First-principles data

When the (100) surface of Y7RhV8O32 [I-4] is calculated with r²SCAN (remark: perhaps lowered by a distortion), the surface energy is 1.31 J/m^2. We ran r²SCAN+rVV10 on LiCs₂SbCl₆ [Fm3̄m, #225] and found that its energy of the self-trapped hole level above the valence band maximum is 1.88 eV and its STH binding energy is 0.80 eV. We ran r²SCAN+U on ramsdellite titania [Pnma, #62] (without spin polarization) and found that its D_calc is 3.87 g/cm^3. As measured, TiO2 (TiO2-R (ramsdellite), Pnma) has a density of 3.87 g/cm³. We ran r²SCAN0 on LuPr₇Cs₂₄O₂₄ [Cm, #8] and found that its D_calc is 5.00 g/cm^3 and its energy above the convex hull of competing phases is 68 meV per atom. When Nb₂Ti₅O₁₄ [Cmmm, #65] is calculated with r²SCAN, the formation energy from the elements is -3.16 eV atom⁻¹. When the (001) Ti₆NiN₄ surface [I4/mmm, #139] is calculated with r²SCAN (remark: on (001), with the saddle 0.12 eV below the gas), the H₂O dissociation barrier starting from the gas-phase molecule at the r2SCAN level is 0.00 eV. We ran BEEF-vdW, on RPBE's structures on the (110) surface of TiTc2 [I4/mmm] and found that its ΔE_CO* (BEEF-vdW) is -2.05 eV. We ran derived from HSE06, and from the study of doping limits (r²SCAN+rVV10, against HSE06's band edges) on CdMg₄Se₅ [Cmc2₁, #36] and found that its separation of the n-type and p-type Fermi-level pinning energies is 3.07 eV. When In₄Ba₅Te₄S₇ [Imm2, #44] is calculated with r²SCAN+rVV10, the incompressibility is 37 GPa. When ZrSnF6 [P2/c] (element: Sn) is calculated with r²SCAN+rVV10, harmonic, the r2SCAN frequency of the lowest optical mode at Γ (negative values denote imaginary frequencies) is 47 cm⁻¹, the r2SCAN wavenumber of the highest optical mode at Γ excluding the non-analytical term is 556 cm⁻¹, the r2SCAN minimum phonon frequency ω_min over cell-doubling modes (< 0 if imaginary) is 47 cm⁻¹, the largest imaginary phonon frequency (r2SCAN, given as negative, 0 if none) is 0 cm⁻¹, the ω_max (r2SCAN) is 590 cm⁻¹ and the r²SCAN mean phonon frequency is 259 cm⁻¹. When Bi₄Ti₃Ca [P3̄m1, #164] is calculated with r²SCAN, the formation energy from the elements is -0.27 eV atom⁻¹. When layered RhLiO₂ [R3̄m, #166] is calculated with r²SCAN+rVV10, the formation energy from the elements is -1.46 eV atom⁻¹. We ran r²SCAN on the (100) Rh₂NiYB surface [P4/mmm, #123] (without spin polarization) and found that its surface energy is 2.14 J/m^2. We ran r²SCAN on Hg₃₁Ba₇ [P6̄m2, #187] and found that its atomic volume is 28.2 Å3/atom. We ran HSE06 with spin-orbit coupling where it matters, at 300 K on orthorhombic lanthanum gallium oxide [Pnma, #62] and found that its electron density-of-states effective mass (HSE06) is 0.47 m₀. When dilute-limit As incorporation in Hf₂ScN₂ [Immm, #71] is calculated with r²SCAN, the As solution enthalpy is 0.12 eV, the dissolution energy of arsenic at saturation is 2.73 eV and the As-induced volume change per dopant atom is 16.8 Å3. When Pd4GeAs3 [Pm] is calculated with r²SCAN, the D_calc is 8.84 g/cm^3, the energy above the convex hull of competing phases is 99 meV per atom, the atomisation energy per atom is 3.93 eV atom⁻¹ and the DOS at the Fermi level is 0.42 per eV per atom. When the (111) Pt₅Rh₂ surface [C2/m, #12] is calculated with r²SCAN, the surface energy is 2.09 J/m^2. When 1T-Sc2CCl2 [P-3m1] is calculated with r²SCAN+rVV10, the formation energy from the elements is -1.88 eV atom⁻¹. When Sr₁₆Ge₇RuO₃₂ [P1, #1] is calculated with r²SCANh, the D_calc is 5.02 g/cm^3. We ran r²SCAN on trinickel silicide [I4/mmm, #139] and found that its mean energy for a set of vacant lattice sites is 0.67 eV. When the (311) Sb₅Se₈ surface [F4̄3m, #216] is calculated with r²SCAN, the surface energy is 0.10 J/m^2. When NiAl15Sn8O32 [P1] is calculated with r²SCAN, the D_calc is 4.05 g/cm^3, the energy above the convex hull of competing phases is 132 meV per atom and the atomisation energy per atom is 5.70 eV atom⁻¹. We ran r²SCAN on Lu2Cu2Ga3 [Cmmm] and found that its net magnetization is 0.00 μB/atom. When the (111) chalcopyrite zinc tin antimonide surface is calculated with r²SCAN (remark: may be polar), the surface energy is 0.58 J/m^2. We ran r²SCAN on Hf₂S₃ [C2/m, #12] and found that its formation energy from the elements is -1.77 eV atom⁻¹. We ran the study of doping limits (r²SCAN+rVV10, against HSE06's band edges) on CaZn2P2 [P-3m1] and found that its n-type doping limit (E_CBM − E_F) is 0.10 eV and its p-type doping limit relative to the valence band maximum is -0.84 eV. When Zn₄Rh₃Ni [P4/mmm, #123] is calculated with r²SCAN, the formation energy from the elements is -0.39 eV atom⁻¹. We ran HSE06 on HfLi₂N₂ [P3̄m1, #164] and found that its calculated direct band gap is 3.86 eV and its calculated energy gap including spin-orbit interaction is 2.89 eV. We ran r²SCAN on NiCu8 [P-3m1] (remark: the magnetic order is undecided) and found that its net magnetization is 0.00 μB/atom. When the (107) surface of Th3Cu4P4O2 [I4/mmm] is calculated with the study of adsorption in HSE06 (starting from r²SCAN's structures), the ΔE_H* (HSE06) is -0.52 eV. We ran r²SCAN on the point defect V_Ti (q = 0) in ilmenite-type zinc metatitanate (Ti-rich) and found that its ΔE_f is 13.56 eV.